{"formula": "wurtzite ZnO", "sg": "P63mc", "case": "Re on Zn's site, charge +3, spin 1, about C3v symmetry, nucleus: Zn with 4 O at 1.90 to 2.23 Å, 3.11 Å from the atom with the most spin, mean of 3 alike", "xc": "HSE", "remark": "the isotropic part lacks core polarization", "⁶⁷Zn isotropic hyperfine interaction A_iso [MHz]": 9.97, "axial hyperfine parameter b(⁶⁷Zn) (where A∥ = a + 2b) [MHz]": 0.34}